Task: estimate the PW91 result for Ba2LaAg3O6 (space group P4/mmm, #123) (remark: doubtful).
Answer: density of states N(E) averaged over approximately EF ± 0.4 eV 0.123 states/eV per atom

Task: estimate the DFT (PBE) result for Ag11CuSn4 (space group Amm2, #38) (+1.6% equibiaxial strain in (001)).
Answer: density of states N(E) averaged over approximately EF ± 0.4 eV 0.277 states/eV per atom, strain energy Es 1.987 meV per atom and mean biaxial stress (tension positive) 1.100 GPa